First-principles data

Q: What does DD-PBE0 on HSE06 geometries give for an Al-site vacancy in corundum (alumina) (charge -1, spin 1, about C1 symmetry, nucleus: Al with 6 O at 1.84 to 1.99 Å, 1.87 Å from the atom with the most spin, mean of 2 alike) (remark: the isotropic part lacks core polarization)?
A: The ²⁷Al Fermi contact coupling A_iso is -10.2 MHz and the b(²⁷Al) = (A_∥ − A_iso)/2 is 0.67 MHz.